First-principles data

compound, space group, functional, result
Ti3GaC2, P63/mmc, r2SCAN, "√⟨v_F²⟩ 4.71 10⁵ m/s; ωp,a 4.21 eV; plasma frequency for light polarized along b 4.21 eV; plasma frequency for light polarized along c 1.85 eV"
Ba5Te3I3, "C2/m, monoclinic", r2SCAN, "√⟨v_F²⟩ 4.63 10⁵ m/s; ωp,a 1.68 eV; plasma frequency for light polarized along b 2.30 eV; plasma frequency for light polarized along c 1.67 eV"
Pt2Te3, R-3m, "a sum over the Fermi surface (r2SCAN on LDA's structure, without spin-orbit coupling)", √⟨v_F²⟩ 7.47 10⁵ m/s; ρλ product 24.8 10⁻¹⁶ Ω m²; resistivity–mean free path product along the most favorable axis 19.4 10⁻¹⁶ Ω m²; ρλ along the worst axis 56.3 10⁻¹⁶ Ω m²; transport spin polarisation Pt (negative for minority spin) 0.00 %
Y4MgCo, "F-43m, cubic", r2SCAN, "√⟨v_F²⟩ 0.92 10⁵ m/s; ωp,a 0.84 eV; plasma frequency for light polarized along b 0.84 eV; plasma frequency for light polarized along c 0.84 eV"
Y4NiAg, "F-43m, cubic", r2SCAN, "√⟨v_F²⟩ 1.05 10⁵ m/s; ωp,a 1.00 eV; plasma frequency for light polarized along b 1.00 eV; plasma frequency for light polarized along c 1.00 eV"
Ti5As3, "Pnma, orthorhombic", r2SCAN, "√⟨v_F²⟩ 1.49 10⁵ m/s; ωp,a 1.63 eV; plasma frequency for light polarized along b 1.62 eV; plasma frequency for light polarized along c 1.64 eV"
Fe2Al3Si, "Fd-3m, cubic", r2SCAN, "√⟨v_F²⟩ 1.32 10⁵ m/s; ωp,a 1.05 eV; plasma frequency for light polarized along b 1.05 eV; plasma frequency for light polarized along c 1.05 eV"
Nb5Si3, "I4/mcm, tetragonal", r2SCAN, "√⟨v_F²⟩ 3.39 10⁵ m/s; ωp,a 3.07 eV; plasma frequency for light polarized along b 3.07 eV; plasma frequency for light polarized along c 2.84 eV"
Li6MgIn2, Pnnm, r2SCAN, "√⟨v_F²⟩ 6.76 10⁵ m/s; ωp,a 4.54 eV; plasma frequency for light polarized along b 3.99 eV; plasma frequency for light polarized along c 5.62 eV"
Ti3Ge2, "P4/mbm, tetragonal", r2SCAN, "√⟨v_F²⟩ 2.16 10⁵ m/s; ωp,a 2.28 eV; plasma frequency for light polarized along b 2.28 eV; plasma frequency for light polarized along c 2.09 eV"
Sc3SiN, "Cmcm, orthorhombic", r2SCAN, "√⟨v_F²⟩ 3.57 10⁵ m/s; ωp,a 5.19 eV; plasma frequency for light polarized along b 2.23 eV; plasma frequency for light polarized along c 1.84 eV"
Hf3AlN, Cmcm, r2SCAN, "√⟨v_F²⟩ 4.62 10⁵ m/s; ωp,a 5.62 eV; plasma frequency for light polarized along b 1.84 eV; plasma frequency for light polarized along c 3.39 eV"
Li3Cu4Al2, "P-3m1, trigonal", r2SCAN, "√⟨v_F²⟩ 9.97 10⁵ m/s; ωp,a 8.01 eV; plasma frequency for light polarized along b 8.01 eV; plasma frequency for light polarized along c 6.45 eV"
CaOs2Al10, "Cmcm, orthorhombic", r2SCAN, "√⟨v_F²⟩ 3.06 10⁵ m/s; ωp,a 1.97 eV; plasma frequency for light polarized along b 2.20 eV; plasma frequency for light polarized along c 2.31 eV"
NaZr3N4, "R-3m, rhombohedral", r2SCAN, "√⟨v_F²⟩ 5.29 10⁵ m/s; ωp,a 3.83 eV; plasma frequency for light polarized along b 3.83 eV; plasma frequency for light polarized along c 0.73 eV"
ZrTi2Sb, "P4_2/mmc, tetragonal", r2SCAN, "√⟨v_F²⟩ 2.53 10⁵ m/s; ωp,a 2.63 eV; plasma frequency for light polarized along b 2.63 eV; plasma frequency for light polarized along c 3.89 eV"
Ti2VPd, "P4/mmm, tetragonal", r2SCAN, "√⟨v_F²⟩ 2.44 10⁵ m/s; ωp,a 3.18 eV; plasma frequency for light polarized along b 3.18 eV; plasma frequency for light polarized along c 2.35 eV"
TiO, Fm-3m, r2SCAN, "√⟨v_F²⟩ 4.77 10⁵ m/s; ωp,a 5.64 eV; plasma frequency for light polarized along b 5.64 eV; plasma frequency for light polarized along c 5.64 eV"
Pt3Al, "P4/mbm, tetragonal", r2SCAN, "√⟨v_F²⟩ 3.99 10⁵ m/s; ωp,a 4.08 eV; plasma frequency for light polarized along b 4.08 eV; plasma frequency for light polarized along c 3.36 eV"
ZrNbB2, Amm2, r2SCAN, "√⟨v_F²⟩ 5.40 10⁵ m/s; ωp,a 6.41 eV; plasma frequency for light polarized along b 3.52 eV; plasma frequency for light polarized along c 3.25 eV"
Sc3C, "R-3m, rhombohedral", r2SCAN, √⟨v_F²⟩ 2.09 10⁵ m/s
Ti3Pd2, "I4/mmm, tetragonal", r2SCAN, "√⟨v_F²⟩ 2.37 10⁵ m/s; ωp,a 2.84 eV; plasma frequency for light polarized along b 2.84 eV; plasma frequency for light polarized along c 2.22 eV"
Rb2Au3In, "Pmma, orthorhombic", r2SCAN, "√⟨v_F²⟩ 6.38 10⁵ m/s; ωp,a 2.05 eV; plasma frequency for light polarized along b 1.99 eV; plasma frequency for light polarized along c 1.99 eV"
kravtsovite (PdAg2S), -, r2SCAN, "√⟨v_F²⟩ 5.56 10⁵ m/s; ωp,a 1.20 eV; plasma frequency for light polarized along b 1.68 eV; plasma frequency for light polarized along c 3.10 eV"
CaYAl4, "F-43m, cubic", r2SCAN, "√⟨v_F²⟩ 5.39 10⁵ m/s; ωp,a 4.33 eV; plasma frequency for light polarized along b 4.33 eV; plasma frequency for light polarized along c 4.33 eV"
MgHf2N3, "Pnma, orthorhombic", r2SCAN, "√⟨v_F²⟩ 8.08 10⁵ m/s; ωp,a 4.07 eV; plasma frequency for light polarized along b 6.11 eV; plasma frequency for light polarized along c 4.24 eV"
Ta3S4, P63/m, r2SCAN, "√⟨v_F²⟩ 2.46 10⁵ m/s; ωp,a 0.80 eV; plasma frequency for light polarized along b 0.80 eV; plasma frequency for light polarized along c 3.16 eV"
Bi3MgO7, "Pnma, orthorhombic", r2SCAN, "√⟨v_F²⟩ 1.96 10⁵ m/s; ωp,a 0.83 eV; plasma frequency for light polarized along b 2.56 eV; plasma frequency for light polarized along c 1.02 eV"
Ta2CN, "P4/mmm, tetragonal", r2SCAN, "√⟨v_F²⟩ 10.08 10⁵ m/s; ωp,a 9.47 eV; plasma frequency for light polarized along b 9.47 eV; plasma frequency for light polarized along c 9.22 eV"
Ag2PSe4, "I-42m, tetragonal", r2SCAN, "√⟨v_F²⟩ 2.64 10⁵ m/s; ωp,a 2.07 eV; plasma frequency for light polarized along b 2.07 eV; plasma frequency for light polarized along c 2.29 eV"
Ta4Ru, "I4/m, tetragonal", r2SCAN, "√⟨v_F²⟩ 5.50 10⁵ m/s; ωp,a 4.68 eV; plasma frequency for light polarized along b 4.68 eV; plasma frequency for light polarized along c 5.94 eV"
Ir2Si3, "P6_3/mmc, hexagonal", r2SCAN, "√⟨v_F²⟩ 8.25 10⁵ m/s; ωp,a 6.48 eV; plasma frequency for light polarized along b 6.48 eV; plasma frequency for light polarized along c 4.34 eV"